{"formula": "methylated a-SiO2 representing SiOCH, with surface densities of 2.8 nm⁻² for Si-CH3 and 1.4 nm⁻² for OH", "case": "reaction Co(CO)3(NO) → Co(CO)2(NO)* + CO, in-plane cell area 1.45 nm²", "xc": "HSE06-D3(BJ)//r2SCAN+rVV10", "remark": "r2SCAN+rVV10 missed its lab check on barriers; its electronic state is in doubt; one patch of a glass that a learned potential made; the slab may have a lower form", "activation energy Ea referenced to the adsorbed state [eV]": 1.43, "ΔETS (vs. separated reactants) [eV]": 0.86}
{"formula": "bare (111) facet of Cu2O", "case": "ligand transfer O* + NbF5 → O-NbF4* + F*, which hands F to a top Cu atom (originally bonded to 1 O), 1.24 nm² slab cell", "xc": "r2SCAN+rVV10", "remark": "not checked against measurements; a higher saddle may lie on the way; a ligand has nearly transferred in the adsorbed state; a lower path may exist; a spin crossing wasn't calculated; a surface atom is also pulled from its site; an electron probably moves on adsorption; its electronic state is in doubt; much of the barrier may be the way back from a partly reacted state; other bonds change too; the surface has already gained unpaired spins", "activation energy Ea, referenced to the adsorbed state [eV]": 0.83}
{"formula": "TiN (100), bare", "case": "reaction MoCl5 → MoCl4* + Cl* at a full inhibitor layer of butanal (bound by butanal → C4H7O* + ½ H2; 5.6 per nm²), in-plane cell area 1.78 nm²", "xc": "r2SCAN+rVV10", "remark": "not checked against measurements; from a constrained structure, not a true saddle; the adsorbed precursor is ionized, so this holds only at about one per cell; the inhibitors move aside, over an unknown barrier; the top may be a constrained point on the way into the layer", "activation energy Ea referenced to the adsorbed state [eV]": 0.44}
{"formula": "Si(111) with every top Si atom bearing a single H", "case": "etch step (*Si)SiF3 + HF(g) → *SiH + SiF4(g) (HF breaking the last Si-Si back bond; once the site has reacted with 2 HF), 1.15 nm² slab cell", "xc": "rev-vdW-DF2//r2SCAN+rVV10", "remark": "r2SCAN+rVV10 missed its lab check on barriers", "activation energy Ea, referenced to the adsorbed state [eV]": 1.56, "apparent activation barrier relative to the separated reactants [eV]": 1.35, "reverse barrier height referenced to the adsorbed products [eV]": 3.18}